{"compound": "pyrochlore La2Sn2O7", "system": "-4.5% (001) biaxial strain, out-of-plane dimension fixed", "method": "DFT (PBEsol)", "hole effective mass (harmonic mean over directions) [m₀]": 0.965, "energy relative to the unstrained structure [meV per atom]": 76.97, "average in-plane stress (tensile positive) [GPa]": -21.26}
{"compound": "AlNbC2", "space_group": "P6_3mc", "system": "fixed GaNbC2 cell", "method": "DFT (PBE)", "remark": "doubtful", "hole effective mass (harmonic mean over directions) [m₀]": 0.802}
{"compound": "SrSc2B2O7", "space_group": "R32", "method": "r2SCAN+rVV10", "remark": "doubtful", "hole effective mass (harmonic mean over directions) [m₀]": 4.845}
{"compound": "ScAl5N6", "space_group": "C2/m", "system": "ε_[010] = -2%, uniaxial", "method": "mBJ", "hole effective mass (harmonic mean over directions) [m₀]": 0.619}
{"compound": "PbZnSnSe4", "space_group": "I-4", "method": "DFT (r2SCAN)", "hole effective mass (harmonic mean over directions) [m₀]": 1.322}
{"compound": "TiGeSi2N4O2", "space_group": "P1", "system": "ε_[010] = +2%, uniaxial", "method": "DFT (PBE)", "hole effective mass (harmonic mean over directions) [m₀]": 2.603, "energy relative to the unstrained structure [meV per atom]": 2.403, "uniaxial stress (tension positive) [GPa]": 2.935}
{"compound": "ordered Hf0.25Zr0.25Ti0.5O2", "space_group": "Cm", "system": "+3.38% shear, axes [010] and [100]", "method": "DFT (r2SCAN)", "remark": "doubtful", "hole effective mass (harmonic mean over directions) [m₀]": 5.878}
{"compound": "LaYSc2O6", "space_group": "P4/mmm", "method": "DFT (PBE)", "hole effective mass (harmonic mean over directions) [m₀]": 0.714}